(001)-oriented AgAsS surface (Pnma), slab thickness = 8.9 Å; r2SCAN; surface energy 0.81 J/m2